First-principles data

diamond cubic Si (Fd-3m), Fe in an interstitial position, charge 0, spin 1, about Td symmetry, nucleus: Si with 4 Si at 2.35 to 2.36 Å, 4.72 Å from the atom with the most spin, mean of 4 alike / HSE06 (remark: the isotropic part lacks core polarization) / isotropic ²⁹Si hyperfine coupling a: 0.94 MHz / axial ²⁹Si hyperfine coupling b (A∥ = a + 2b): -0.22 MHz
the reaction CH3CO* → CH3* + CO* on Ru(0001) precovered with 13.8 O per nm², 1.02 nm² cell / harmonic transition-state theory on optB88-vdW//rev-vdW-DF2 (remark: the same calculation in rev-vdW-DF2 missed its lab check on clean surfaces' barriers; the layer rearranges into a higher form than its reference, and a lower one may exist) / log10 of the forward rate constant in s⁻¹ (200 °C): -0.4 / log10 of the forward rate constant in s⁻¹ (300 °C): 1.8 / log10 of the forward rate constant in s⁻¹ (400 °C): 3.4 / log10 of the backward rate constant in s⁻¹ (300 °C, per site at unit coverages): 6.6
gaseous GeCl2Br2, name: dibromodichlorogermane / binary-encounter-Bethe (BEB) theory on Hartree-Fock orbitals with an ωB97M-V threshold (remark: not checked against measurements) / total electron-impact ionization cross section at 12 eV: 0.125 Å² / total electron-impact ionization cross section at 15 eV: 1.94 Å² / total electron-impact ionization cross section at 20 eV: 6.08 Å² / total electron-impact ionization cross section at 30 eV: 11.4 Å² / total electron-impact ionization cross section at 50 eV: 15.3 Å² / total electron-impact ionization cross section at 70 eV: 15.9 Å²
orthorhombic intermetallic NbIr (Pmma) / r2SCAN with spin–orbit coupling (remark: not checked against measurements; the phonons aren't converged; the lattice has imaginary phonons at 295 K in one or more functionals) / product ρλ of resistivity and mean free path (constant mean free path, along a): 12.2 ×10⁻¹⁶ Ω m² / product ρλ of resistivity and mean free path (constant mean free path, along b): 6.68 ×10⁻¹⁶ Ω m² / product ρλ of resistivity and mean free path (constant mean free path, along c): 8.87 ×10⁻¹⁶ Ω m² / product ρλ of resistivity and mean free path (constant mean free path, averaged over directions): 8.70 ×10⁻¹⁶ Ω m²
gaseous GaCl3(OH2), name: aquatrichlorogallium / B2GP-PLYP-D3(BJ)//ωB97X-D3(BJ) (remark: not checked against measurements) / vertical ionization energy: 11.20 eV / adiabatic ionization energy: 10.43 eV / vertical electron affinity: 0.17 eV / adiabatic electron affinity (the anion is in loosely held pieces): 1.46 eV / anion vertical detachment energy (the anion is in loosely held pieces): 3.57 eV
a single W adatom on Ta(110) under 1.5% of biaxial compression / transition-state theory on RPBE with r2SCAN+rVV10's prefactor (remark: not checked against measurements) / rate per path of hopping in the easiest direction (25 °C): 1.7 s⁻¹ / rate per path of hopping in the easiest direction (100 °C): 460 s⁻¹ / rate per path of hopping in the easiest direction (250 °C): 270000 s⁻¹ / rate per path of hopping in the easiest direction (400 °C): 9.4e+06 s⁻¹
zinc-blende InP (F-43m), substitutional Ti impurity at the In site, defects of charge +1 at 1 × 10²⁰ cm⁻³, no scattering by free electrons or holes / HSE06 (partly with r2SCAN force constants) + T-matrix and Boltzmann transport (remark: the same calculation in r2SCAN missed its lab check on dopants that give free carriers; the defect's scattering is probably a little low) / lattice thermal conductivity at 200 K: 40.6 W/(m K) / lattice thermal conductivity at 400 K: 23.9 W/(m K) / lattice thermal conductivity at 600 K: 17.0 W/(m K)
C2H2 adsorbate on the Si/Ti-terminated Ti5Si3(0001) facet / r2SCAN+rVV10//rev-vdW-DF2 (remark: the same calculation in rev-vdW-DF2 missed its lab check; run without spin, with rev-vdW-DF2's change with spin added; the program warned about an electronic state) / adsorption energy (negative if bound): -4.62 eV / formation energy (against CH4(g) and H2(g)): 0.28 eV
tetragonal intermetallic Ru2Al3 (I4/mmm), N diffusing interstitially, (001) in-plane diffusion, highest-lying saddle configuration, nitrogen neighboured by 3 Al and 1 Ru / r²SCAN / shortest N-Al distance: 1.79 Å / shortest N-Ru distance: 1.97 Å / distance of N from the nearest ideal Al site: 1.51 Å / length of N's hop: 1.53 Å
bilayer of α-In2Se3 (fourfold side up) on α-In2Se3 (fourfold side down) midway between AbBcA BaCcB and AbBcA CbAaC stacking, with +1% biaxial strain applied, stacking notation starts at the bottom, capitals mark anions / optB86b-vdW (remark: not checked against measurements; sensitive to the choice of valence shells) / energy relative to AbBcA BaCcB stacking: 25.78 meV per unit cell / interlayer spacing between the facing atomic planes: 3.041 Å
surface reaction H2O(ads) + O(ads) → 2 OH(ads) on Mo(111) / optB88-vdW//rev-vdW-DF2 (remark: the same calculation in rev-vdW-DF2 missed its lab check; a lower minimum lies just before the saddle; the top lies below the separated reactants or products) / activation barrier from the separately adsorbed reactants: -0.27 eV
cubic intermetallic Hf2Co (Fd-3m) / r²SCAN / lattice constant a: 11.963 Å; vs measured: a = 12.104 Å (Ti2Ni type)
polar orthorhombic ZrO2 (space group 29) with cation-site Al at 6.25% and compensating O vacancies on 1.56% of the O sublattice, ε = 0% (biaxial), (111) film, Zr30Al2O63 SQS supercell, uniform P reversal, spacer and polar layers trading places / LDA (remark: not checked against measurements) / switching barrier: 27.4 meV per formula unit / energy of the reversed state relative to the start, with the dopants left in place: 25.0 meV per formula unit / spontaneous polarization (half the charge switched along c): 42.4 μC/cm²
surface ring cyclo[CH2CH2CH2CH2CH2CH2CH2CH2] on Si-terminated PtSi(011) (in the setting with b < a < c) / detailed balance with unit sticking on rev-vdW-DF2 (remark: this method missed its lab check on binding energies) / log10 of the desorption rate constant in s⁻¹ (200 °C): 10.7 / log10 of the desorption rate constant in s⁻¹ (300 °C): 11.6 / log10 of the desorption rate constant in s⁻¹ (400 °C): 12.2
tetragonal zirconium oxide ZrO2 (P42/nmc), substitutional Ni impurity at the Zr site / HSE06 (remark: less sure for a partly filled d or f shell; the host's gap may be too narrow; this method missed its lab check) / transition level above valence band (-2/-3): 5.03 eV / transition level below conduction band (-2/-3): 0.71 eV / transition level above valence band (-3/-4): 5.37 eV / transition level below conduction band (-3/-4): 0.37 eV
α-AlF3 (R-3c), substitutional As impurity at the Al site / r2SCAN with HSE06 band edges (remark: an unsure finite-size correction; the host's gap may be too narrow) / transition level above valence band (+2/0): 3.67 eV / transition level below conduction band (+2/0): 6.85 eV / transition level above valence band (-2/-3): 9.98 eV / transition level below conduction band (-2/-3): 0.54 eV
gas-phase reaction HfCl3(O2CH) → HfCl3 + O2CH / a collision-limit estimate on ωB97M-V//PBE0-D3(BJ) (remark: not checked against measurements) / log10 of an upper bound on the high-pressure rate constant in s⁻¹ (200 °C): -40.9 / log10 of an upper bound on the high-pressure rate constant in s⁻¹ (300 °C): -30.5 / log10 of an upper bound on the high-pressure rate constant in s⁻¹ (400 °C): -23.2
cubic BN (F-43m), substitutional S impurity at the N site, defects of charge +1 at 1 × 10²⁰ cm⁻³, no scattering by free electrons or holes / r2SCAN + T-matrix and Boltzmann transport (remark: this method missed its lab check on dopants that give free carriers; the defect's scattering is probably a little low) / lattice thermal conductivity at 200 K: 1040 W/(m K) / lattice thermal conductivity at 400 K: 393 W/(m K) / lattice thermal conductivity at 600 K: 298 W/(m K)
a-Al2O3 slab with 7.2 surface OH per nm², reaction O-H* + MoO2Cl2 → O-MoO2Cl* + HCl at a full inhibitor layer of butyl(dimethylamino)dimethylsilane (bound by SiMe2(nBu)(NMe2) + H* → SiC6H15* + C2H7N; 2.7 per nm²), less one molecule per cell,, 1.11 nm² periodic slab, gas held at 10 Pa / transition-state theory on HSE06-D3(BJ)//r2SCAN+rVV10 (remark: not checked against measurements; one patch of a glass that a learned potential made; the reference layer relaxed to a lower form; the slab has a lower form; with estimated vibrations) / Arrhenius activation energy of the reaction from the adsorbed state (400 °C): 0.88 eV / log10 of the rate constant of the reaction from the adsorbed state in s⁻¹ (400 °C): 6.7 / log10 of the reverse rate constant in s⁻¹ (400 °C): 8.8 / log10 of the reaction probability per collision (400 °C): -3.1
WCl6 adsorbed on bare C54-TiSi2(001), coverage 0.64 per nm², intact / r2SCAN+rVV10 (remark: the thin slab distorts; the surface is metastable, as it has a lower form; at best metastable, as a reacted form is lower in r2SCAN+rVV10) / deformation energy of the surface: 0.44 eV / deformation energy of the adsorbate: 1.68 eV / interaction energy of the deformed adsorbate and surface: -6.48 eV / nonlocal dispersion term of the adsorption energy: -0.51 eV
cubic Au (Fm-3m), Y substituting for Au at the unstable stacking fault for 1/6[11-2] slip on (111) / RPBE on r2SCAN geometries (remark: not checked against measurements) / segregation energy (on the site nearest the fault plane, negative if bound): -0.072 eV
amorphous 10:1:1 indium-gallium-zinc oxide, O atom (bonded to 4 In; 3.58 Å from the defect) at interstitial H (charge +1; as a hydroxyl; nearest metals In at 2.6 Å, In at 2.7 Å, In at 2.7 Å, Ga at 2.9 Å and In at 3.0 Å) / r²SCAN (remark: not checked against measurements; a learned potential made the glass; without the cell's charged background, about 0.2 eV higher per unit of positive charge; with the core hole its sign may differ) / initial-state O 1s binding-energy shift (relative to its element's mean in the defect-free film): -0.12 eV / initial-state O 1s binding-energy shift (relative to the same atom without the defect): 0.21 eV
beta-Ga2O3 (C2/m), As on O's site, charge 0, spin 1/2, on the O site with 3 Ga at a mean 1.91 Å, about Cs symmetry, nucleus: O with 3 Ga at 1.84 to 1.96 Å, 3.2 Å from the atom with the most spin, mean of 2 alike / HSE06 (remark: this charge is never the stable one) / principal ¹⁷O hyperfine value (smallest in size): -17.6 MHz / principal ¹⁷O hyperfine value (middle in size): -17.7 MHz / principal ¹⁷O hyperfine value (largest in size): -29.9 MHz / core-polarization part of the isotropic ¹⁷O hyperfine coupling: 2.92 MHz
individual S atom on a defect-free, free-standing trigonal prismatic (1H) WS2 monolayer / r2SCAN+rVV10 (remark: barely checked against measurements) / binding energy (at its deepest site, against the free atom, positive if bound): 1.84 eV